Computed values

HSE06 hybrid DFT predicts that Pb_Al in LaAg3Al2 [P6/mmm, hexagonal] (1 of 12 replaced) has a density of states N(E) averaged over approximately EF ± 0.4 eV of 0.467 states/eV per atom.

r2SCAN meta-GGA predicts that a neutral C vacancy (site 2 of 5) in Ti3TaWC5 [R3m] (40-atom cell) has a density of states N(E) averaged over approximately EF ± 0.4 eV of 0.286 states/eV per atom.

r2SCAN meta-GGA gives Co_Cu in CuAl6 [I4/mmm, tetragonal] (1 of 5 replaced) a density of states N(E) averaged over approximately EF ± 0.4 eV of 0.321 states/eV per atom.

HSE06 hybrid DFT predicts that Zr_Nb (site 2 of 2) in HfNb2V3N6 [P3m1, trigonal] (1 of 8 replaced) has a density of states N(E) averaged over approximately EF ± 0.4 eV of 0.228 states/eV per atom.

HSE06 hybrid DFT predicts that V_Zn^{0} (site 2 of 4) in IrCoZn6 [Pmm2, orthorhombic] (32-atom simulation cell) has a density of states N(E) averaged over approximately EF ± 0.4 eV of 0.313 states/eV per atom.

r2SCAN meta-GGA gives W substituting for Ti in Ti2AlC MAX phase [P63/mmc] (1 in 16) a density of states N(E) averaged over approximately EF ± 0.4 eV of 0.374 states/eV per atom.

DFT (PBEsol) gives Ru_Fe in CaFe6Ge6 [P6/mmm, hexagonal] (1 of 18 replaced) (remark: doubtful) a density of states N(E) averaged over approximately EF ± 0.4 eV of 0.706 states/eV per atom, an electron spin polarization in an energy window around EF of -1.77 %, a net spin magnetic moment per cell of 0.877 μB and a max. atomic spin moment ms of 1.753 μB.

DFT-LDA gives BaMgAu2Zn [C2, monoclinic] a density of states N(E) averaged over approximately EF ± 0.4 eV of 0.450 states/eV per atom.

HISS gives V_Nb^{0} in NbNi2 [I4/mmm, tetragonal] (27-atom simulation cell) a density of states N(E) averaged over approximately EF ± 0.4 eV of 0.488 states/eV per atom.

WC predicts that Mo substituting for W in Ta2W [C2/m] (1 in 12) has a density of states N(E) averaged over approximately EF ± 0.4 eV of 0.933 states/eV per atom.

optB88-vdW predicts that Ti_Ru^{0} (next to 6 Ru, 4 Sc and 4 Ti) in ScTi2Ru3 [P4/mmm, tetragonal] (54-atom simulation cell) has a density of states N(E) averaged over approximately EF ± 0.4 eV of 0.486 states/eV per atom.

MS1 gives In2GaTe2Se [I4mm, tetragonal] a density of states N(E) averaged over approximately EF ± 0.4 eV of 0.418 states/eV per atom.

DFT-LDA gives Ru substituting for Sb in famatinite Cu3SbS4 [I-42m] (1 in 4) a density of states N(E) averaged over approximately EF ± 0.4 eV of 0.303 states/eV per atom.

r2SCAN meta-GGA predicts that Cl substituting for C (site 3 of 4) in Ta5Nb2C7 [R-3m] (4.76% Cl) has a density of states N(E) averaged over approximately EF ± 0.4 eV of 0.314 states/eV per atom.

r2SCAN meta-GGA gives H_i^{0} in La3Bi2Te [Immm, orthorhombic] (30-atom simulation cell) a density of states N(E) averaged over approximately EF ± 0.4 eV of 0.371 states/eV per atom.

r2SCAN+SOC gives S_i^{0} in Y2SiS [I4_1/amd, tetragonal] (32-atom simulation cell) a density of states N(E) averaged over approximately EF ± 0.4 eV of 0.207 states/eV per atom.

r2SCAN+SOC predicts that Se_P in BaIrP [P2_13, cubic] (1 of 8 replaced) has a density of states N(E) averaged over approximately EF ± 0.4 eV of 0.267 states/eV per atom.

r2SCAN meta-GGA predicts that Ir_Rh (next to 8 Rh and 4 V) in VRh6Ga [P4/mmm, tetragonal] (1 of 24 replaced) has a density of states N(E) averaged over approximately EF ± 0.4 eV of 0.824 states/eV per atom.

r2SCAN+SOC gives a neutral Ag vacancy in Au5AgSb [P4/mmm] (28-atom cell) a density of states N(E) averaged over approximately EF ± 0.4 eV of 0.368 states/eV per atom.

r2SCAN meta-GGA predicts that Sc_Ag^{0} (site 2 of 3) in Sc6IrAg5 [C2/m, monoclinic] (36-atom simulation cell) has a density of states N(E) averaged over approximately EF ± 0.4 eV of 0.834 states/eV per atom.

SG4 predicts that MgCd5La8Ge2 [I4/mmm, tetragonal] has a density of states N(E) averaged over approximately EF ± 0.4 eV of 0.966 states/eV per atom and a mixing enthalpy with respect to P4/mmm Mg3La4Ge and P4/mmm Cd3La4Ge of 1.687 meV/atom.

DFT (PBEsol) predicts that Pb_In (next to 4 In and 2 Se) in In2Se [C2/m, monoclinic] (1 of 16 replaced) has a density of states N(E) averaged over approximately EF ± 0.4 eV of 0.244 states/eV per atom.

DFT-LDA gives Co substituting for Ru (next to 4 Al and 4 Ti) in Ti2Ru3IrAl2 [P4/mmm] (1 in 12) a density of states N(E) averaged over approximately EF ± 0.4 eV of 0.318 states/eV per atom.

DFT (PBEsol) gives MgTa3Fe8 [Cm] (remark: doubtful: it relaxed to a cell whose proportions differ from the given one's by over 8%) a density of states N(E) averaged over approximately EF ± 0.4 eV of 1.009 states/eV per atom, an electron spin polarization in an energy window around EF of -10.46 % and a max. atomic spin moment ms of 1.653 μB.

DFT (PBEsol) gives La2YSnN [P2/m, monoclinic] a density of states N(E) averaged over approximately EF ± 0.4 eV of 0.703 states/eV per atom.

SOGGA gives O_i^{0} in Sc10Ga3Bi3 [P-62m, hexagonal] (32-atom simulation cell) a density of states N(E) averaged over approximately EF ± 0.4 eV of 0.754 states/eV per atom.

HSE06 hybrid DFT predicts that InAl5 [P2/m, monoclinic] (remark: doubtful) has a density of states N(E) averaged over approximately EF ± 0.4 eV of 0.317 states/eV per atom.

r2SCAN meta-GGA predicts that Sb substituting for Pb in MgRuPb2O6 [C2/m] (1 in 6) has a density of states N(E) averaged over approximately EF ± 0.4 eV of 0.197 states/eV per atom, an electron spin polarization in an energy window around EF of 78.85 %, a net spin magnetic moment per cell of 7 μB and a max. atomic spin moment ms of 1.489 μB.

DFT (PBEsol) gives Sb_As (4-fold site) in Ca2Ni4PAs3 [C222, orthorhombic] (1 of 9 replaced) a density of states N(E) averaged over approximately EF ± 0.4 eV of 0.571 states/eV per atom.

HSE06 hybrid DFT predicts that a neutral Y-on-Mg antisite in MgY2Pd3Al4 [P-4m2] (40-atom cell) has a density of states N(E) averaged over approximately EF ± 0.4 eV of 0.477 states/eV per atom.

DFT (PBEsol) predicts that Au_Co (next to 4 Co and 8 Pt) in FeCo2Pt3Ni2 [P4mm, tetragonal] (25% Au doping) has a density of states N(E) averaged over approximately EF ± 0.4 eV of 1.290 states/eV per atom, an electron spin polarization in an energy window around EF of -46.10 %, a net spin magnetic moment per cell of 15.23 μB and a max. atomic spin moment ms of 2.760 μB.

DFT-LDA predicts that CuRu4Ni3 [P2/m, monoclinic] has a density of states N(E) averaged over approximately EF ± 0.4 eV of 1.328 states/eV per atom.